First-principles data

| formula | space group | theory | remark | density of electronic states g(E) within roughly 0.4 eV on either side of the Fermi level [states/eV per atom] |
|---|---|---|---|---|
| P1 S1 Sc4 Se2 | P2/m | rMS-RPBEl | - | 0.438 |
| F1 O1 Pu1 | P4/nmm | LDA+U | doubtful | 0.001 |
| C1 Ge1 Si4 Sn2 | P4̄m2 | HSE06 hybrid DFT | - | 0.145 |
| SrMg2Ir4Si4 | I-42m | HSE06 hybrid DFT | - | 0.322 |